Simulation summary

gallium nitride GaN4 in #2 by r2SCAN (remark: doubtful: a reported test of magnetic order or of stability may not show what is said of it) → largest normal-mode wavenumber at the simulation cell's Brillouin-zone center 1847 1/cm
cesium niobate in #160 by r²SCAN+D3(BJ)-ATM → largest normal-mode wavenumber at the simulation cell's Brillouin-zone center 845.1 1/cm
Ba2Ca2ZnCdS6 in #38 by PET-OMat-S (machine-learned potential) → largest normal-mode wavenumber at the simulation cell's Brillouin-zone center 302.5 1/cm
V-Mo compound V3Mo2 in #69 by PET-OMAD-S (machine-learned potential) → largest normal-mode wavenumber at the simulation cell's Brillouin-zone center 278.6 1/cm
Cu2GeS2Te in #8 by PBEsol → largest normal-mode wavenumber at the simulation cell's Brillouin-zone center 368.4 1/cm
KAlSeS in #5 by PET-MAD-S 1.6 (machine-learned potential) → largest normal-mode wavenumber at the simulation cell's Brillouin-zone center 503.7 1/cm
zinc beryllium selenide ZnBeSe2 in #122 by SG4 → largest normal-mode wavenumber at the simulation cell's Brillouin-zone center 530.3 1/cm
Ta-Rh-Au compound Ta2RhAu3 in #6 by PET-OMat-S (machine-learned potential) → largest normal-mode wavenumber at the simulation cell's Brillouin-zone center 174.9 1/cm, TaRh2–TaAu2 mixing energy (Cmcm endmembers as reference) 26.37 meV/atom
lanthanum osmium silicide LaOsSi3 in #42 by PET-OMAD-S (machine-learned potential) → largest normal-mode wavenumber at the simulation cell's Brillouin-zone center 415.6 1/cm
Ni-Cu compound NiCu4 in #87 by EAM (force field) → largest normal-mode wavenumber at the simulation cell's Brillouin-zone center 286.6 1/cm
Rb2P3N3 in Fmmm by BEEF-vdW → largest normal-mode wavenumber at the simulation cell's Brillouin-zone center 1338 1/cm
stannite Zn2CuInS4 in #121 by r2SCAN → largest normal-mode wavenumber at the simulation cell's Brillouin-zone center 336.6 1/cm
Rb-Li-Bi compound RbLi2Bi in #59 by HSE06 → largest normal-mode wavenumber at the simulation cell's Brillouin-zone center 379.5 1/cm
Cu4SeO in #215 by r2SCAN → largest normal-mode wavenumber at the simulation cell's Brillouin-zone center 598.9 1/cm
CdGeAsP in #24 by PET-MAD-S 1.6 (machine-learned potential) → largest normal-mode wavenumber at the simulation cell's Brillouin-zone center 351.1 1/cm, CdGeP2–CdGeAs2 mixing energy (I-42d endmembers as reference) 4.712 meV/atom
AlGa2P2Sb in #44 by PBEsol → largest normal-mode wavenumber at the simulation cell's Brillouin-zone center 407.1 1/cm
In3AsSeS in C2 by PET-MAD-S 1.6 (machine-learned potential) → largest normal-mode wavenumber at the simulation cell's Brillouin-zone center 179.6 1/cm
sodium lithium thallium bromide Na2LiTl2Br5 in #12 by PBEsol → largest normal-mode wavenumber at the simulation cell's Brillouin-zone center 214.7 1/cm, harmonic average of the effective mass of holes over crystal directions 0.854 mₑ
rock-salt ZnO in Fm-3m by HSE06+D3(BJ) → largest normal-mode wavenumber at the simulation cell's Brillouin-zone center 566.1 1/cm
A-gadolinium oxide by r2SCAN → largest normal-mode wavenumber at the simulation cell's Brillouin-zone center 582.7 1/cm, maximum spin magnetic moment on a single atom 6.906 Bohr magnetons
molybdenum gallium antimonide MoGaSb in #107 by MACE-MPA-0 (machine-learned potential) → largest normal-mode wavenumber at the simulation cell's Brillouin-zone center 188.0 1/cm
β-sodium disulfide by PET-OMat-S (machine-learned potential) → largest normal-mode wavenumber at the simulation cell's Brillouin-zone center 432.2 1/cm
Mg2AsPSe6 in #146 by HSE06+D3 → largest normal-mode wavenumber at the simulation cell's Brillouin-zone center 461.6 1/cm, MgPSe3–MgAsSe3 mixing energy (R-3 endmembers as reference) 3.619 meV/atom
L10 FeCo by MACE-MPA-0 (machine-learned potential) → largest normal-mode wavenumber at the simulation cell's Brillouin-zone center 275.2 1/cm
Ru-Ti-Al compound Ru2Ti3Al in #38 by PET-OMat-S (machine-learned potential) → largest normal-mode wavenumber at the simulation cell's Brillouin-zone center 341.6 1/cm, RuAl2–RuTi2 mixing energy (I4/mmm endmembers as reference) -1.544 meV/atom
NiAgC4N4 in #63 by rVV10 → largest normal-mode wavenumber at the simulation cell's Brillouin-zone center 2179 1/cm, maximum spin magnetic moment on a single atom 0.513 Bohr magnetons
magnesium indium bromide MgInBr3 in #221 by r2SCAN → largest normal-mode wavenumber at the simulation cell's Brillouin-zone center 257.5 1/cm
Cs2Sb2STe2Se in #1 by r2SCAN → largest normal-mode wavenumber at the simulation cell's Brillouin-zone center 335.5 1/cm
Cs2Mg2CuAgSe4 in #12 by HSE06 → largest normal-mode wavenumber at the simulation cell's Brillouin-zone center 334.7 1/cm
Sr2WO5 in C2/c, +2.4% biaxial strain in the (001) plane by HSE06 → largest normal-mode wavenumber at the simulation cell's Brillouin-zone center 949.7 1/cm, E(ε) − E(0) 6.636 meV/atom, average in-plane stress (tensile positive) 3.248 GPa
lanthanum tin lead oxide La4SnPb3O4 in #107 by PBEsol → largest normal-mode wavenumber at the simulation cell's Brillouin-zone center 497.1 1/cm, LaSnO–LaPbO mixing energy (P4/nmm endmembers as reference) 1.730 meV/atom
IrOCl in #156 by vdW-DF-C09 (remark: doubtful: it relaxed to a cell whose proportions differ from the given one's by over 8%) → largest normal-mode wavenumber at the simulation cell's Brillouin-zone center 482.2 1/cm